Calculated properties

According to r²SCAN, La2Au3 (space group Cmcm, no. 63) has an elastic constant (C44) of 6.5 GPa, an elastic constant (C55) of 26.0 GPa and an elastic constant (C66) of 6.4 GPa.
At the r²SCAN level, Pd8GeP2 (space group C2/m) shows an interband ε2 (0.5 eV) of 52, an interband ε2 (0.75 eV) of 30, an interband ε2 (1 eV) of 28, an interband ε2 (1.25 eV) of 26, an interband ε2 (1.5 eV) of 22 and an interband ε2 (2 eV) of 19.